At the DFT-r2SCAN level, rhombohedral Y2ScFe6Os3B6 [R-3m, #166] shows a compression modulus of 164 GPa. At the r²SCAN+rVV10 level, monoclinic Bi3Sb5Te2Se7S3 [P21/m, #11] shows a compression modulus of 25 GPa. At the DFT-r2SCAN level, NbFeCoGa [F-43m] shows a compression modulus of 176 GPa. According to DFT-r2SCAN, monoclinic Ag2InI5 [C2, #5] has a compression modulus of 9 GPa. According to DFT-r2SCAN, tetragonal Nb5Sn3 [I4/mcm, #140] has a compression modulus of 159 GPa. At the DFT-PBEsol level, Hf3Co2Pd13Sn2 [C2/m] shows a compression modulus of 192 GPa. According to r²SCAN+rVV10, cubic SnPo [Fm-3m, #225] has a compression modulus of 46 GPa. At the DFT-r2SCAN level, hexagonal Sc3Fe3Si2B [P-62m, #189] shows a compression modulus of 111 GPa.